## aqueous Hf(OH)₃-OHf(OH)₃ + H₃PO₄ reaction (Hf–O cleavage, HfO₂ cluster model), 3 additional explicit waters, etchant concentration 1 mol/L, via initial coordination of the entering group to the metal
LC-ωPBE-D3(BJ)/SMD//B3LYP-D4 results
remark: this method missed its lab check; includes the metal's uptake of water; the metal may hold too few waters; forms with a further bridge, which can be much lower, were left out
Gibbs free energy of association of the separated reactants into the reactant complex at 25 °C: -101.1 kJ mol⁻¹
Gibbs energy of activation Δ‡G for TS1 measured from the isolated reactants (formation of the Hf-O bond, 25 °C): -67.5 kJ mol⁻¹
ΔG(separated reactants → intermediate) at 25 °C, with the bond still intact and a new ligand other than water on the metal: -126.6 kJ mol⁻¹
G_rel(TS2) at 25 °C (Hf–O bond rupture, isolated reactants = 0): -80.1 kJ mol⁻¹
Gibbs free energy of the product complex relative to the separated reactants at 25 °C: -82.4 kJ mol⁻¹

## NH₃-facilitated splitting of the Si–N linkage of Si(OH)₃-NHSiH₃ (a molecular model of silicon nitride) by water in aqueous media, associative pathway, 3 additional explicit waters, etchant concentration 1 mol/L
ωB97M-V/C-PCM//B3LYP-D4 results
remark: this method missed its lab check
Gibbs free energy of association of the separated reactants into the reactant complex at 25 °C: 32.1 kJ mol⁻¹
Gibbs energy of activation Δ‡G for TS1 measured from the isolated reactants (formation of the Si-O bond, 25 °C): 55.1 kJ mol⁻¹
ΔG(INT1, adduct) at 25 °C relative to separated reactants: 58.5 kJ mol⁻¹
ΔG of the second intermediate vs. separated reactants (adduct, 25 °C): 46.9 kJ mol⁻¹
ΔG‡ for H transfer via TS3 measured from the separated reactants at 25 °C: 68.6 kJ mol⁻¹
Gibbs energy of the third reaction intermediate (adduct) minus the summed Gibbs energies of the individual reactants at 25 °C: 36.8 kJ mol⁻¹

## Si-O hydrolysis aided by F⁻ (aqueous, SiO₂ modeled as the cluster Si(OH)₃-OSi(OH)₃), associative pathway, 3 additional explicit waters, etchant concentration 1 mol/L
ωB97M-V/C-PCM//B3LYP-D4 results
remark: this method missed its lab check
Gibbs free energy of association of the separated reactants into the reactant complex at 25 °C: -14.5 kJ mol⁻¹
Gibbs free energy of the intermediate (adduct) relative to the separated reactants at 25 °C: 51.4 kJ mol⁻¹
free energy of the second transition state (Si–O bond breaking and hydrogen transfer) with respect to the isolated reactants at 25 °C: 50.6 kJ mol⁻¹
Gibbs free energy of the product complex relative to the separated reactants at 25 °C: -8.1 kJ mol⁻¹

## aqueous oxidation of the Si-Si bond of Si(OH)-Si across the dimer of a nine-atom cage cut from Si(100) and capped with H (a cluster model of silicon) by H2O2, reactants plus 3 explicit H2O, etchant conc. 1 M, multistep oxidative route
ωB97M-V/C-PCM//B3LYP-D4 results
remark: this method missed its lab check
Gibbs free energy of association of the separated reactants into the reactant complex at 25 °C: 25.7 kJ mol⁻¹
Gibbs free energy of the intermediate (adduct) relative to the separated reactants at 25 °C: 79.9 kJ mol⁻¹
Gibbs free energy of TS2 (Si–O bond formation, Si–Si and O–O bond cleavage, 2 H transfers) relative to the separated reactants at 25 °C: 96.3 kJ mol⁻¹
Gibbs free energy of the product complex relative to the separated reactants at 25 °C: -492.5 kJ mol⁻¹

## wet-chemical oxidation of the Ge-H bond in a Ge(SiH₃)₂(OH)-H cluster representing SiGe by aqueous HO₂⁻, reactants plus 3 explicit H2O, etchant conc. 1 M, multistep oxidative route
PBE0-D3(BJ)/SMD//B3LYP-D4 results
remark: this method missed its lab check
Gibbs free energy of association of the separated reactants into the reactant complex at 25 °C: 19.6 kJ mol⁻¹
Gibbs free energy of the intermediate (adduct) relative to the separated reactants at 25 °C: 20.1 kJ mol⁻¹
ΔG‡ of TS2 measured from the separated reactants at 25 °C (H–O formation with Ge–H and O–O scission): 106.7 kJ mol⁻¹
Gibbs free energy of the product complex relative to the separated reactants at 25 °C: -358.0 kJ mol⁻¹

## aqueous cleavage of the Zn-O bond of Zn(OH)(H2O)2-OZn(OH)(H2O)2 (a cluster model of an oxide of In, Ga, Zn or Sn, such as IGZO or ITO) by HF with H3O⁺, 3 extra explicit H2O, [preassociated etchant] = 1 M, via initial coordination of the entering group to the metal
r2SCAN-D4/SMD//B3LYP-D4 results
remark: this method missed its lab check; includes the metal's uptake of water; the metal may hold too few waters; forms with a further bridge, which can be much lower, were left out
Gibbs free energy of association of the separated reactants into the reactant complex at 25 °C: -94.4 kJ mol⁻¹
Gibbs energy of activation Δ‡G for TS1 measured from the isolated reactants (formation of the Zn-F bond, 25 °C): -86.7 kJ mol⁻¹
ΔG(separated reactants → intermediate) at 25 °C, with the bond still intact and a new ligand other than water on the metal: -94.1 kJ mol⁻¹
G_rel(TS2) at 25 °C (Zn–O bond rupture, isolated reactants = 0): -68.8 kJ mol⁻¹
Gibbs free energy of the product complex relative to the separated reactants at 25 °C: -85.7 kJ mol⁻¹

## aqueous oxidation of the Si-P bond of SiH2(OH)-PH2 (a cluster model of phosphorus-doped silicon) by HO2⁻, reactants plus 3 explicit H2O, etchant conc. 1 M, multistep oxidative route
r2SCAN-D4/SMD//B3LYP-D4 results
remark: this method missed its lab check
Gibbs free energy of association of the separated reactants into the reactant complex at 25 °C: -19.5 kJ mol⁻¹
Gibbs energy of activation Δ‡G for TS1 measured from the isolated reactants (formation of the Si-O bond, 25 °C): 17.3 kJ mol⁻¹
Gibbs free energy of the intermediate (adduct) relative to the separated reactants at 25 °C: -7.0 kJ mol⁻¹
relative free energy ΔG of transition state 2 (H transfer accompanying P–O formation and rupture of Si–P and O–O) at 25 °C with the separated reactants taken as zero: -14.2 kJ mol⁻¹
Gibbs free energy of the product complex relative to the separated reactants at 25 °C: -410.5 kJ mol⁻¹

## Si–Ge bond breaking mediated by two HF in the SiGe model compound Si(GeH₃)(OH)₂-GeH₃ in water, associative mechanism, 3 additional explicit waters, preformed etchant complex at 1 mol/L
LC-ωPBE-D3(BJ)/SMD//B3LYP-D4 results
remark: this method missed its lab check
Gibbs free energy of association of the separated reactants into the reactant complex at 25 °C: 24.8 kJ mol⁻¹
Gibbs energy of activation Δ‡G for TS1 measured from the isolated reactants (formation of the Si-F bond, 25 °C): 60.5 kJ mol⁻¹
ΔG(INT1, adduct) at 25 °C relative to separated reactants: 51.6 kJ mol⁻¹
G_rel(TS2) at 25 °C (Si–Ge bond rupture, isolated reactants = 0): 86.0 kJ mol⁻¹
ΔG(separated reactants → Int2) at 25 °C, with the bond cleaved and a new substituent on the central atom: 64.1 kJ mol⁻¹
Gibbs energy ΔG of transition state 3 (involving 2 hydrogen transfers) at 25 °C referenced to the reactants at infinite separation: 68.4 kJ mol⁻¹

## oxidative attack of ClO⁻ on the Si–Si bond of the Si(OH)₃–SiH₃ cluster model of Si in water, one-step oxidation pathway at c_etchant = 1 M, model with 3 additional explicit H₂O
ωB97M-V/SMD//B3LYP-D4 results
remark: this method missed its lab check
Gibbs free energy of association of the separated reactants into the reactant complex at 25 °C: 11.4 kJ mol⁻¹
Gibbs energy of the transition state relative to the separated reactants (2 Si-O bonds form, Si-Si breaks and O-Cl breaks, 25 °C): 34.7 kJ/mol
Gibbs free energy of the product complex relative to the separated reactants at 25 °C: -521.9 kJ mol⁻¹

## H₂PO₄⁻-assisted hydrolysis of the Si–N bond in Si(NHSiH₃)₃-NH₂ (a silicon nitride cluster model) in aqueous solution, associative pathway, 3 additional explicit waters, etchant concentration 1 mol/L
r2SCAN-D4/SMD//B3LYP-D4 results
remark: this method missed its lab check
Gibbs free energy of association of the separated reactants into the reactant complex at 25 °C: 8.2 kJ mol⁻¹
first transition-state free energy with respect to infinitely separated reactants (silicon–oxygen bond formation and hydrogen transfer, 25 °C): 33.2 kJ mol⁻¹
Gibbs free energy of the intermediate (adduct) relative to the separated reactants at 25 °C: 0.9 kJ mol⁻¹
Gibbs free energy of the product complex relative to the separated reactants at 25 °C: -60.4 kJ mol⁻¹

## aqueous cleavage of the Al-O bond of [Al(OH)(H2O)4-OH2]²⁺ by water, aqua ligand exchange, in pure water, 3 extra water molecules treated explicitly
r2SCAN-D4/SMD//B3LYP-D4 results
remark: this method missed its lab check; continuum solvation is poor at so high a charge
Gibbs free energy of association of the separated reactants into the reactant complex at 25 °C: -31.3 kJ mol⁻¹
ΔG‡ (Al–O cleavage, 25 °C, vs. separated reactants): 3.9 kJ mol⁻¹
Gibbs free energy of the product complex relative to the separated reactants at 25 °C: -33.9 kJ mol⁻¹

## the aqueous cleavage of the Si-Ge bond of SiH(GeH3)(OH)-GeH3 (a cluster model of SiGe) by HF, 3 further explicit waters, etchant at 1 mol/L, associative path
r2SCAN-D4/SMD//B3LYP-D4 results
remark: this method missed its lab check
Gibbs free energy of association of the separated reactants into the reactant complex at 25 °C: 12.7 kJ mol⁻¹
relative Gibbs free energy of TS1 (Si-F bond forming and 2 H transfers, 25 °C, separated reactants set to zero): 50.1 kJ mol⁻¹
ΔG(INT1, adduct) at 25 °C relative to separated reactants: 47.5 kJ mol⁻¹
G_rel(TS2) at 25 °C (Si–Ge bond rupture, isolated reactants = 0): 66.6 kJ mol⁻¹
ΔG(separated reactants → Int2) at 25 °C, with the bond cleaved and a new substituent on the central atom: 49.3 kJ mol⁻¹
Gibbs free energy of the product complex relative to the separated reactants at 25 °C: -74.1 kJ mol⁻¹